Calculated properties

| Formula | Symmetry | System | Theory | Remark | Log10 of the solubility in O atoms per host atom (100 °C) | Log10 of the solubility in O atoms per host atom (400 °C) | Log10 of the solubility in O atoms per host atom (800 °C) |
|---|---|---|---|---|---|---|---|
| MoP | P-6m2 | interstitial O, under 1 bar of O2, if no compound forms | RPBE on rescaled r²SCAN geometries | not checked against measurements | -15.9 | -11.1 | -8.8 |
| ZrN (zirconium nitride) | Fm-3m | oxygen in an interstitial position (O(i)), under 1 bar each of H2O and H2, if no compound forms | r2SCAN | not checked against measurements | -22.8 | -13.7 | -9.4 |